Simulation summary

r²SCAN's bands fitted to HSE06's (with spin-orbit coupling) gives PbSn2GeTe4 (Pm) a HSE06 band gap of the underlying bands, including spin–orbit coupling of 0.29 eV.

r²SCAN+U gives Ca4FeV3O12 (P-1) a formation enthalpy of -2.81 eV atom⁻¹.

r2SCAN meta-GGA predicts that Zn$_{3}$CoS$_{4}$ (No. 121) has a formation enthalpy of -0.85 eV atom⁻¹.

r2SCAN meta-GGA predicts that Ir$_{4}$Ga$_{8}$Si (No. 64) has a volume of 15.6 Å³ per atom.

the bands' velocities (r²SCAN, with PBEsol's spin-orbit correction) gives Mg4PtCu (I422) (spin-orbit: if heavy) a ħω_p (r²SCAN) of 6.01 eV.

rev-vdW-DF2 predicts that gamma-nitrogen (N) has a volume of 21.9 Å³ per atom.

strained cells' stresses (r²SCAN+rVV10) predicts that MgHg$_{3}$S$_{4}$ (No. 121) (temperature: 900, bands: hse06, carriers: electrons, doping: 19) has a longitudinal elastic constant supplied to AMSET of 81 GPa.

r2SCAN meta-GGA gives PaMnCSb (No. 129) (temperature: 300) (remark: without scattering by spins) a LTC in the direction of easiest heat flow at room temperature from the phonon Boltzmann equation at the r2SCAN level of 10.06 W/mK, an isotope-pure κ$_{ph}$ at room temperature, averaged over directions (BTE, r2SCAN) of 7.45 W/mK, an a-axis lattice thermal conductivity at room temperature (r2SCAN, phonon BTE) of 10.06 W/mK, a b-axis lattice thermal conductivity at room temperature from the Boltzmann transport equation with r2SCAN of 10.06 W/mK and a c-axis lattice thermal conductivity at room temperature from the Boltzmann transport equation with r2SCAN of 2.08 W/mK.

r2SCAN meta-GGA predicts that MgScGaS$_{4}$ (No. 62) (no spin) has a calculated minimum vertical gap between the valence and conduction bands of 2.22 eV.

HSE06 hybrid DFT predicts that TbInF$_{4}$ (No. 8) (remark: 4f levels left out) has a calculated minimum vertical gap between the valence and conduction bands of 3.66 eV.

r2SCAN meta-GGA predicts that Be$_{2}$Ge$_{5}$N$_{8}$ (No. 11) has a calculated band gap E$_{g}$ of 2.90 eV.

r2SCAN meta-GGA predicts that Ta$_{3}$BC$_{2}$ (No. 63) has a K$_{0}$ of 317 GPa.

DFT (PBEsol) gives HgScO2 (R-3m) a K$_{0}$ of 115 GPa.

DD-RSH-CAM with spin-orbit coupling predicts that Ge$_{3}$SiS$_{8}$ (No. 5) has a calculated difference between the lowest direct and fundamental band gaps (E$_{dir}$ − E$_{g}$) in DD-RSH-CAM of 0.00 eV.

r2SCAN meta-GGA gives the (10-1) surface of Sr5Ge2N6 (C2/m) (remark: perhaps lowered by a distortion) a surface energy σ of 0.83 J m-2.

r²SCAN+rVV10 predicts that WTe$_{2}$I (No. 59) has a formation enthalpy of -0.07 eV atom⁻¹.

Boltzmann equation in r²SCAN predicts that Cs$_{4}$Pt$_{3}$S$_{5}$ (No. 148) (temperature: 300) has a mean relative phonon linewidth at room temperature (r2SCAN) of 2.4 % and a r2SCAN coherence fraction κ$_{C}$/(κ$_{P}$ + κ$_{C}$) at room temperature of 23 %.

HSE06 hybrid DFT predicts that BaLaThCu$_{3}$Sb$_{4}$ (No. 160) has a calculated band gap E$_{g}$ of 0.00 eV.

HSE06 hybrid DFT predicts that PbSn$_{3}$Ge$_{2}$Te$_{6}$ (No. 156) has a calculated minimum vertical gap between the valence and conduction bands of 0.71 eV.

Boltzmann equation in PET-MAD, on a structure that the potential relaxed and DFT didn't predicts that MgCdZnAs$_{2}$ (No. 142) (temperature: 300) has a direction-averaged lattice thermal conductivity at room temperature from the phonon BTE with a machine-learning interatomic potential of 0.62 W/mK, a phonon thermal conductivity in the direction of highest conductivity at room temperature from Boltzmann transport calculations with an ML potential of 0.64 W/mK, a lowest directional lattice thermal conductivity at room temperature from the Boltzmann transport equation with a machine-learning interatomic potential of 0.57 W/mK, a κ$_{L}$ anisotropy (max/min) at room temperature from the phonon BTE with an ML potential of 1.11, a mean lattice contribution to the thermal conductivity at room temperature with all elements monoisotopic (Boltzmann equation, machine-learnt potential) of 0.62 W/mK and a mean relative phonon linewidth at room temperature (BTE, machine-learning potential) of 6.13 %.

r2SCAN meta-GGA predicts that the (10-11) face of Zr$_{2}$Nb (No. 164) has a surface energy σ of 1.68 J m-2.

Boltzmann equation in r²SCAN, with Ga's mass set to 204 gives ZrAuGa (No. 216) (temperature: 300, mass of: Ga, mass: 204.0) a share of κ$_{lat}$ due to interband phonon tunnelling at room temperature (r2SCAN, Boltzmann equation, mass substitution on one element) of 0.50 %, a r2SCAN BTE 4ph share of heat-carrying phonon scattering at room temperature with mass substitution on one element of 8.3 %, a Λ$_{50}$ at room temperature (phonon BTE, r2SCAN, mass of one element changed) of 83.2 nm, a κ$_{L}$ along a at room temperature (BTE, r2SCAN, one element's mass modified) of 15.48 W/mK, a phonon thermal conductivity along the b axis at room temperature from r²SCAN Boltzmann transport calculations with the mass of one atomic species modified of 15.48 W/mK and a κ$_{L}$ along c at room temperature (r2SCAN BTE, mass of one atomic species changed) of 15.48 W/mK.

r²SCAN+U predicts that Rb3MoO4 (P21/c) (remark: the magnetic order is undecided) has a net spin moment of 0.12 μ_B/atom.

r2SCAN meta-GGA predicts that the (210) face of BeGeN$_{2}$ (No. 33) has a surface energy σ of 2.29 J m-2.